Formula & Symmetry & Case & Functional & Remark & Result \\
\hline
Mg2AsN3 & Cmc21 & - & vdW-DF-cx & doubtful: it includes the strain energy of another functional's geometry & E_f -0.67 eV atom⁻¹ \\
Ag2MgGeSe4 & I-42m & - & PET-OMAD-S (machine-learned potential) & - & V/N 25.3 Å³ per atom \\
Sn2Ba3O7 & Cmmm & (001)-plane biaxial strain: -1% & r²SCAN+D3(BJ) & - & relative permittivity ε_r (electronic contribution, averaged over directions) 4.121; directionally averaged long-wavelength refractive index 2.030 \\
NiPt2Sc & Cmmm & - & vdW-DF-cx & - & total magnetic moment per atom 0.12 μB/atom \\